BaPbScTaO₆ (R3m, no. 160) by r2SCAN meta-GGA → density 8.00 g/cm³, energy above competing phases 11 meV/atom, cohesive energy 6.41 eV/atom
cesium hafnium nitride (CsHf₁₅N₁₈) (P6̄2m, no. 189) by r2SCAN+rVV10 → density 10.55 g/cm³, cohesive energy 7.38 eV/atom, states at Fermi level 0.095 per eV per atom
Os2TaSi (Fm-3m) by r2SCAN meta-GGA → density 16.92 g/cm³, energy above competing phases 271 meV/atom, cohesive energy 7.40 eV/atom, states at Fermi level 0.92 per eV per atom
SrPdO3 (Cmcm) by r2SCAN+rVV10 → density 6.63 g/cm³, energy above competing phases 20 meV/atom, cohesive energy 4.66 eV/atom
V-Mo-Pd-Au compound VMo₇PdAu₃ (P4₂mc, no. 105) by r2SCAN meta-GGA → density 12.51 g/cm³, energy above competing phases 225 meV/atom, cohesive energy 4.72 eV/atom, states at Fermi level 0.61 per eV per atom
titanium ruthenium iridium germanide (Ti₂RuIr₂Ge₂) (I4̄2d, no. 122) by r2SCAN meta-GGA → density 11.25 g/cm³, energy above competing phases 20 meV/atom, cohesive energy 6.18 eV/atom
platinum titanium molybdenum nitride (Pt₂Ti₃Mo₂N₄) (P3̄m1, no. 164) by r2SCAN meta-GGA → density 10.46 g/cm³, energy above competing phases 125 meV/atom, cohesive energy 6.22 eV/atom, states at Fermi level 0.55 per eV per atom
K₂Ge₂O₃ (I2₁3, no. 199) by r2SCAN meta-GGA → density 3.51 g/cm³, energy above competing phases 57 meV/atom, cohesive energy 4.17 eV/atom
W₃TeS₅ (Cmc2₁, no. 36) by r2SCAN+rVV10 → density 7.84 g/cm³, energy above competing phases 25 meV/atom, cohesive energy 5.52 eV/atom
Al3VO6 (C2) by r2SCAN+U → density 4.25 g/cm³, energy above competing phases 16 meV/atom
cesium neodymium copper selenide (CsNd₂CuSe₄) (C2/m, no. 12) by HSE06 hybrid DFT → density 5.60 g/cm³, energy above competing phases 45 meV/atom
RbAg(OH)4 (C2/m) by r2SCAN+rVV10 → density 3.79 g/cm³, energy above competing phases 12 meV/atom, cohesive energy 3.47 eV/atom
CsNaSnSi₅As₄P₂ (P2₁/m, no. 11) by r2SCAN meta-GGA → density 3.28 g/cm³, cohesive energy 3.61 eV/atom
Sn3O2F2 (P21/m) by r2SCAN+rVV10 → density 5.89 g/cm³, cohesive energy 4.38 eV/atom
molybdenum oxide (MoO₃) (I4₁/a, no. 88) by r2SCAN meta-GGA → density 3.93 g/cm³, energy above competing phases 69 meV/atom, cohesive energy 5.54 eV/atom [experiment: MoO3 (orthorhombic, Pnma): density = 4.6 g/cm³; MoO3 (rhombic, Pnma): cohesive energy = 5.5367 eV per atom (0 K)]
chalcopyrite ZnSiAs2 (I-42d) by r2SCAN meta-GGA → density 4.71 g/cm³, energy above competing phases -107 meV/atom, cohesive energy 3.24 eV/atom [experiment: density = 4.7 g/cm³ (chalcopyrite)]